First-principles data

Q: What does PBEsol on r2SCAN+rVV10 geometries give for bulk tetragonal (P42/nmc) Hf0.5Zr0.5O2 (ordered alloy, clamped to the polar phase's lattice in its (100) plane, pseudocubic indices, fourfold axis in the plane along the polar phase's long axis) (remark: not checked against measurements)?
A: The energy relative to the polar phase at that lattice is 60 meV per formula unit.

Task: estimate the r2SCAN+rVV10 result for bulk monoclinic (P21/c) HfO2 (clamped to the polar phase's lattice in its (001) plane, twofold axis a along the polar phase's long axis) (remark: not checked against measurements).
Answer: energy relative to the polar phase at that lattice -40 meV per formula unit